Computed values

| compound | method | remark | substitution energy of Pt for Ru relative to bulk Pt and bulk Ru [eV] | segregation energy E_seg with respect to the same type of site at a depth of 4.4 Å (negative if this site is favoured) [eV] |
|---|---|---|---|---|
| one Pt atom filling a monovacancy 2.3 Å beneath the Ru(101̄1) surface | rev-vdW-DF2 | this method missed its lab check on pure metals | 0.29 | 0.31 |